Computed values

| Formula | Symmetry | System | Method | WF [eV] |
|---|---|---|---|---|
| Ca2Pt4Al3 | Cmce | (021) surface | r²SCAN | 3.5 |
| Ti2Al | I4/mcm | (112) surface | r²SCAN | 4.1 |
| Co3Te8 | R-3 | (10-10) surface | r²SCAN | 4.8 |
| Sc3Ni2Ir | P4/mmm | (110) surface, no spin | r²SCAN+rVV10 | 3.9 |